| Formula | System | Theory | Remark | Electronic contribution to the permittivity along a | ε^∞_bb | Electronic (ion-clamped) permittivity along c |
|---|---|---|---|---|---|---|
| rutile TiO2 | (100)-oriented film, in-plane lattice fixed to that of MoO2, space group C2, axes as in undistorted rutile | DFT (PBEsol) | the same calculation in PBEsol on the r2SCAN+rVV10 structure missed its lab check | 6.48 | 6.81 | 8.53 |
| perovskite-phase CaTiO3 with Y occupying 1 of the Ti sites and F occupying 1 of the O sites in 8 formula units | stress-free P1 cell, most stable ordering found, pseudocubic frame with a ≤ b ≤ c | PBEsol on r2SCAN+rVV10 geometries | this method missed its lab check | 5.55 | 5.52 | 5.33 |
| perovskite-type LaLuO3 | (001) epitaxial film at a biaxial misfit strain of -3%, P21/m phase, pseudocubic axes chosen so that a ≤ b | DFT-LDA | the same calculation in PBEsol on the r2SCAN+rVV10 structure missed its lab check | 4.76 | 4.55 | 4.82 |
| anatase-structured TiO2 | (100) film at +2% biaxial strain, space group Imma, the ideal anatase cell's axes | DFT (PBEsol) | the same calculation in PBEsol on the r2SCAN+rVV10 structure missed its lab check | 7.05 | 6.60 | 6.26 |